r2SCAN+rVV10 with HSE06 band edges predicts that the point defect Al_Be in BeH4O4P2 [No. 92] (in equilibrium with the competing phases the host would decompose into) has an E_form (E_F at midgap) of 1.56 eV.
r2SCAN+rVV10 with HSE06 band edges predicts that Gd on Ag's site in K3Ag3As2 [R-3m] (in the growth that favours it most) has an E_form (E_F at midgap) of 3.26 eV.
r2SCAN with HSE06 band edges gives I vacancy in Mg8B5N10I [Imma] (in the growth that favours it most) an E_form (E_F at midgap) of 0.90 eV.
r2SCAN with HSE06 band edges gives the point defect N_B in zinc-blende BN (under the most favorable growth conditions for the defect) an E_form (E_F at midgap) of 9.05 eV.
r2SCAN with HSE06 band edges predicts that P vacancy in BeSiP2 [I-42d] (in the growth that favours it most) has an E_form (E_F at midgap) of 2.53 eV.
r2SCAN+rVV10 with HSE06 band edges predicts that the point defect O_S in 1T-PtS2 (under the most favorable growth conditions for the defect) has an E_form (E_F at midgap) of 1.26 eV.
r2SCAN+rVV10 with HSE06 band edges predicts that the point defect V_Te in Ga2Se2Te [No. 109] (under the most favorable growth conditions for the defect) (remark: further charges may be stable) has an E_form (E_F at midgap) of 2.06 eV.
r2SCAN with HSE06 band edges predicts that the point defect V_Bi in Bi6O12Se [No. 148] (in equilibrium with the competing phases the host would decompose into) has an E_form (E_F at midgap) of 1.87 eV.
r2SCAN with HSE06 band edges predicts that the point defect Zn_Cd in CdGe2P4Zn [No. 82] (under the most favorable growth conditions for the defect) has an E_form (E_F at midgap) of -0.03 eV.
r2SCAN+rVV10 with HSE06 band edges gives the point defect V_P in PSbSr2Zn [No. 11] (under the most favorable growth conditions for the defect) (remark: further charges may be stable) an E_form (E_F at midgap) of 1.06 eV.
r2SCAN with HSE06 band edges gives the point defect V_Mg in BiMg2O6P [No. 62] (growth environment most conducive to this defect, lattice site 4c (0.41, 0.25, 0.8)) (remark: further charges may be stable) an E_form (E_F at midgap) of 1.65 eV.
r2SCAN with HSE06 band edges gives the point defect V_Na in BNa3P2 [No. 14] (4e (0.22, 0.03, 0.39), under optimal growth conditions for forming this defect) (remark: further charges may be stable) an E_form (E_F at midgap) of 0.95 eV.
r2SCAN+rVV10 with HSE06 band edges gives the point defect Ge_As in AgAs3K2Se6 [No. 14] (4e (0.39, 0.17, 0.51), under optimal growth conditions for forming this defect) an E_form (E_F at midgap) of 0.57 eV.
r2SCAN with HSE06 band edges predicts that the point defect K_Ba in Ba3CdO9Ta2 [No. 164] (2d site at (1/3, 2/3, 0.34), at the chemical potential limit minimizing the defect formation energy) has an E_form (E_F at midgap) of -0.43 eV.
r2SCAN with HSE06 band edges gives a thulium-for-copper substitution in Cu3PSe4 [No. 121] (2a site at x = 0, y = 0, z = 0, growth conditions giving the lowest defect formation energy) (remark: further charges may be stable) an E_form (E_F at midgap) of 2.72 eV.
r2SCAN+rVV10 with HSE06 band edges predicts that the point defect S_Mo in bulk Janus 2H-MoSSe (under the most favorable growth conditions for the defect) (remark: further charges may be stable) has an E_form (E_F at midgap) of 3.85 eV.